Mn₃O₄(OH)₂ (space group C2/m, no. 12) was studied in r2SCAN+U+rVV10, where its theoretical density equals 4.50 g/cc and its energy above the convex hull of competing phases equals 12 meV per atom.